First-principles data

PtRb2C2 in P4_122 was studied in HSE, where its calculated minimum direct band gap equals 1.74 eV.

Within r²SCAN+rVV10, CdBa3Te5 in P6_3/m is found to have a magnetic moment per atom of 0.00 μ_B/atom.

Within r²SCAN, AlK5O4 in Pbca is found to have a calculated density of 2.67 g cm⁻³, a decomposition energy (negative if stable) of 42 meV/atom and an E_coh of 3.77 eV per atom.

Within r²SCAN, Pt3Ge2 in Pnma is found to have an E_form of -0.44 eV per atom.